First-principles data

(30$\bar{3}$4)[1$\bar{2}$10] symmetric tilt grain boundary in hcp Hf by RPBE (remark: the same calculation in r2SCAN missed its lab check) → grain boundary energy 0.728 J/m²